Simulation summary

Within ωB97M-V/SMD//B3LYP-D4, aqueous Si-B bond cleavage of SiF3-BH3⁻ (boron-doped silicon cluster model) by OH⁻ (3 further explicit waters, etchant at 1 mol/L, associative path) (remark: this method missed its lab check; continuum solvation is poor at so high a charge) is found to have an electronic energy of the reactant complex relative to the separated reactants of -19.2 kJ/mol, an electronic energy of the first transition state relative to the separated reactants (Si-O forms) of 3.5 kJ/mol, an electronic energy of the first intermediate relative to the separated reactants (adduct) of -52.9 kJ/mol, an electronic energy of the second transition state relative to the separated reactants (H transfer) of 44.1 kJ/mol, an electronic energy of the second intermediate relative to the separated reactants (adduct) of -55.7 kJ/mol and an electronic energy of the third transition state relative to the separated reactants (H transfer) of -47.3 kJ/mol. the aqueous cleavage of the Mo-O bond of MoO2(OH)-OMoO2OH (a cluster model of MoO3) by HO2⁻ (keeping its O-O bond) (3 further explicit waters, etchant at 1 mol/L, a path on which the metal first binds the new group) was studied in ωB97M-V/SMD//B3LYP-D4 (remark: this method missed its lab check; includes the metal's uptake of water; the metal may hold too few waters; forms with a further bridge, which can be much lower, were left out), where its electronic energy of the reactant complex relative to the separated reactants equals -163.9 kJ/mol, its electronic energy of the first intermediate relative to the separated reactants (with the bond whole and a new group other than water on the metal) equals -166.1 kJ/mol, its electronic energy of the second transition state relative to the separated reactants (H transfer) equals -139.8 kJ/mol, its electronic energy of the second intermediate relative to the separated reactants (with the bond whole and a new group other than water on the metal) equals -180.8 kJ/mol and its electronic energy of the third transition state relative to the separated reactants (Mo-O breaks) equals -130.6 kJ/mol. the hydrolytic breaking of the Si-Si bond by aqueous acid (H3O⁺) in silicon modeled as the cluster SiH2F-SiH3 (3 further explicit waters, etchant at 1 mol/L, associative path) was studied in ωB97M-V/SMD//B3LYP-D4 (remark: this method missed its lab check; probably too high, as the hydronium must stay beside the bond), where its electronic energy of the reactant complex relative to the separated reactants equals -23.9 kJ/mol, its electronic energy of the intermediate relative to the separated reactants (adduct) equals -17.0 kJ/mol, its electronic energy of the second transition state relative to the separated reactants (Si-Si breaks and 2 H transfers) equals 89.7 kJ/mol and its electronic energy of the product complex relative to the separated reactants equals -116.3 kJ/mol. Within ωB97M-V/SMD//B3LYP-D4, Si–Si bond breaking in SiH3–SiH3 by the F⁻ ion in aqueous medium, a molecular cluster model of silicon (1 further explicit water, etchant at 1 mol/L, associative path) (remark: this method missed its lab check; with so few waters the separated reactants lie too high, so the etchant seems too reactive) is found to have an electronic energy of the reactant complex relative to the separated reactants of -19.0 kJ/mol, an electronic energy of the first transition state relative to the separated reactants (Si-F forms) of -23.7 kJ/mol, an electronic energy of the first intermediate relative to the separated reactants (adduct) of -26.8 kJ/mol, an electronic energy of the second intermediate relative to the separated reactants (with the bond broken and a new group on the center) of 9.0 kJ/mol, an electronic energy of the third intermediate relative to the separated reactants (with the bond broken and a new group on the center) of -0.5 kJ/mol and an electronic energy of the fourth transition state relative to the separated reactants (H transfer) of 7.6 kJ/mol. the aqueous cleavage of the Si-O bond of SiF-O at a corner of the cube Si8O12, whose other corners bear H (a cluster model of SiO2) by HF2⁻ (3 further explicit waters, etchant at 1 mol/L, associative path) was studied in ωB97M-V/SMD//B3LYP-D4 (remark: this method missed its lab check), where its electronic energy of the reactant complex relative to the separated reactants equals -30.5 kJ/mol, its electronic energy of the first transition state relative to the separated reactants (Si-F forms) equals -20.7 kJ/mol, its electronic energy of the first intermediate relative to the separated reactants (adduct) equals -42.5 kJ/mol, its electronic energy of the second transition state relative to the separated reactants (Si-F forms and H transfer) equals -32.2 kJ/mol, its electronic energy of the second intermediate relative to the separated reactants (adduct) equals -53.9 kJ/mol and its electronic energy of the third transition state relative to the separated reactants (H transfer) equals -47.6 kJ/mol. Within ωB97M-V/SMD//B3LYP-D4, water-mediated scission of the Si-Si σ bond in SiH3-SiH3 in the aqueous phase (silicon cluster model) (4 further explicit waters, in pure water, associative path) (remark: this method missed its lab check) is found to have an electronic energy of the reactant complex relative to the separated reactants of -17.4 kJ/mol, an electronic energy of the first transition state relative to the separated reactants (Si-O forms and 2 H transfers) of 72.1 kJ/mol, an electronic energy of the first intermediate relative to the separated reactants (adduct) of 66.2 kJ/mol, an electronic energy of the second transition state relative to the separated reactants (Si-Si breaks) of 80.2 kJ/mol, an electronic energy of the second intermediate relative to the separated reactants (with the bond broken and a new group on the center) of 72.7 kJ/mol and an electronic energy of the third transition state relative to the separated reactants (2 H transfers) of 73.2 kJ/mol. HF-induced splitting of Hf(OH)3-OHf(OH)3 (HfO2 model cluster) at its Hf–O bond under aqueous conditions (no further explicit waters, etchant at 1 mol/L, a path on which the metal first binds the new group) was studied in ωB97M-V/SMD//B3LYP-D4 (remark: this method missed its lab check; includes the metal's uptake of water; the metal may hold too few waters; forms with a further bridge, which can be much lower, were left out), where its electronic energy of the reactant complex relative to the separated reactants equals -49.6 kJ/mol, its electronic energy of the first transition state relative to the separated reactants (Hf-F forms and H transfer) equals -45.4 kJ/mol, its electronic energy of the first intermediate relative to the separated reactants (with the bond whole and a new group other than water on the metal) equals -131.2 kJ/mol, its electronic energy of the second transition state relative to the separated reactants (H transfer) equals -55.6 kJ/mol, its electronic energy of the second intermediate relative to the separated reactants (with the bond whole and a new group other than water on the metal) equals -109.2 kJ/mol and its electronic energy of the third transition state relative to the separated reactants (Hf-O breaks) equals -64.8 kJ/mol. the reaction GeH2(GeH3)-GeH3 + H2O (Ge-Ge cleavage, aqueous, Ge cluster model) (6 further explicit waters, in pure water, direct path with no adduct) was studied in ωB97M-V/SMD//B3LYP-D4 (remark: this method missed its lab check), where its electronic energy of the reactant complex relative to the separated reactants equals -29.2 kJ/mol, its electronic energy of the intermediate relative to the separated reactants (with the bond broken and a new group on the center) equals 115.2 kJ/mol, its electronic energy of the second transition state relative to the separated reactants (H transfer) equals 116.7 kJ/mol and its electronic energy of the product complex relative to the separated reactants equals 0.6 kJ/mol. the aqueous cleavage of the Si-O bond of Si(OSiH3)(OH)F-OSiH3 (a cluster model of SiO2) by HO2⁻ (keeping its O-O bond) (3 further explicit waters, etchant at 1 mol/L, associative path) was studied in ωB97M-V/SMD//B3LYP-D4 (remark: this method missed its lab check), where its electronic energy of the reactant complex relative to the separated reactants equals -88.8 kJ/mol, its electronic energy of the first transition state relative to the separated reactants (Si-O forms) equals -65.8 kJ/mol, its electronic energy of the intermediate relative to the separated reactants (adduct) equals -96.4 kJ/mol, its electronic energy of the second transition state relative to the separated reactants (Si-O breaks) equals -28.1 kJ/mol and its electronic energy of the product complex relative to the separated reactants equals -65.5 kJ/mol. the attack of HF(aq) that breaks the Si–N bond of Si(OH)3-NH2 (a cluster representing silicon nitride) (4 further explicit waters, etchant at 1 mol/L, associative path) was studied in ωB97M-V/SMD//B3LYP-D4 (remark: this method missed its lab check), where its electronic energy of the reactant complex relative to the separated reactants equals -69.4 kJ/mol, its electronic energy of the first transition state relative to the separated reactants (Si-F forms) equals -62.5 kJ/mol, its electronic energy of the intermediate relative to the separated reactants (adduct) equals -125.4 kJ/mol, its electronic energy of the second transition state relative to the separated reactants (Si-N breaks) equals -94.6 kJ/mol and its electronic energy of the product complex relative to the separated reactants equals -116.5 kJ/mol. Within ωB97M-V/SMD//B3LYP-D4, In–N bond cleavage in InF2(H2O)-NHIn(OH)2(H2O) (a cluster model of InN) by F⁻ in aqueous solution (3 further explicit waters, etchant at 1 mol/L, a path on which the metal first binds the new group) (remark: this method missed its lab check; includes the metal's uptake of water; the metal may hold too few waters; forms with a further bridge, which can be much lower, were left out) is found to have an electronic energy of the reactant complex relative to the separated reactants of -137.2 kJ/mol, an electronic energy of the first transition state relative to the separated reactants (In-F forms) of -107.2 kJ/mol, an electronic energy of the intermediate relative to the separated reactants (with the bond whole and a new group other than water on the metal) of -138.1 kJ/mol, an electronic energy of the second transition state relative to the separated reactants (In-N breaks) of -62.0 kJ/mol and an electronic energy of the product complex relative to the separated reactants of -137.4 kJ/mol. HF2⁻ attack on cluster-modeled low-k organosilicate (Si(OH)3-CH3) in water with Si-C bond rupture (1 further explicit water, etchant at 1 mol/L, associative path) was studied in ωB97M-V/SMD//B3LYP-D4 (remark: this method missed its lab check; with so few waters the separated reactants lie too high, so the etchant seems too reactive), where its electronic energy of the reactant complex relative to the separated reactants equals -53.7 kJ/mol, its electronic energy of the first transition state relative to the separated reactants (Si-F forms) equals 0.2 kJ/mol, its electronic energy of the intermediate relative to the separated reactants (adduct) equals -17.8 kJ/mol, its electronic energy of the second transition state relative to the separated reactants (Si-C breaks and H transfer) equals 93.1 kJ/mol and its electronic energy of the product complex relative to the separated reactants equals -134.4 kJ/mol. Within ωB97M-V/SMD//B3LYP-D4, Mo–O bond cleavage in MoO2(OH)-OMoO2OH (a cluster model of MoO3) by OH⁻ in aqueous solution (1 further explicit water, etchant at 1 mol/L, hydrolysis) (remark: this method missed its lab check; includes the metal's uptake of water; the metal may hold too few waters; with so few waters the separated reactants lie too high, so the etchant seems too reactive; forms with a further bridge, which can be much lower, were left out) is found to have an electronic energy of the reactant complex relative to the separated reactants of -183.2 kJ/mol, an electronic energy of the transition state relative to the separated reactants (Mo-O breaks) of -158.2 kJ/mol and an electronic energy of the product complex relative to the separated reactants of -161.6 kJ/mol. the aqueous cleavage of the Y-O bond of Y(OH)F(H2O)-OY(OH)2(H2O) (a cluster model of Y2O3) by H3PO4 (3 further explicit waters, etchant at 1 mol/L, a path on which the metal first binds the new group) was studied in ωB97M-V/SMD//B3LYP-D4 (remark: this method missed its lab check; includes the metal's uptake of water; the metal may hold too few waters; forms with a further bridge, which can be much lower, were left out), where its electronic energy of the reactant complex relative to the separated reactants equals -248.3 kJ/mol and its electronic energy of the first transition state relative to the separated reactants (Y-O forms) equals -244.6 kJ/mol. Within ωB97M-V/SMD//B3LYP-D4, the aqueous cleavage of the Si-O bond of Si(NH2)3-OSiH3 (a cluster model of silicon oxynitride) by HO2⁻ (keeping its O-O bond) (3 further explicit waters, etchant at 1 mol/L, associative path) (remark: this method missed its lab check) is found to have an electronic energy of the reactant complex relative to the separated reactants of -41.6 kJ/mol, an electronic energy of the first transition state relative to the separated reactants (Si-O forms and H transfer) of -13.5 kJ/mol, an electronic energy of the first intermediate relative to the separated reactants (adduct) of -62.1 kJ/mol, an electronic energy of the second transition state relative to the separated reactants (H transfer) of -52.9 kJ/mol, an electronic energy of the second intermediate relative to the separated reactants (adduct) of -80.9 kJ/mol and an electronic energy of the third transition state relative to the separated reactants (Si-O forms) of -25.5 kJ/mol. Within ωB97M-V/SMD//B3LYP-D4, the HO2⁻-mediated cleavage of the Si-N bond of the silicon nitride cluster model Si(NH2)(OH)2-NHSiH3 in water, the O-O bond of HO2⁻ staying intact (3 further explicit waters, etchant at 1 mol/L, associative path) (remark: this method missed its lab check) is found to have an electronic energy of the reactant complex relative to the separated reactants of -68.9 kJ/mol, an electronic energy of the first transition state relative to the separated reactants (Si-O forms) of -33.2 kJ/mol, an electronic energy of the first intermediate relative to the separated reactants (adduct) of -65.0 kJ/mol, an electronic energy of the second transition state relative to the separated reactants (H transfer) of -29.9 kJ/mol, an electronic energy of the second intermediate relative to the separated reactants (adduct) of -45.8 kJ/mol and an electronic energy of the third transition state relative to the separated reactants (Si-N breaks) of -33.5 kJ/mol.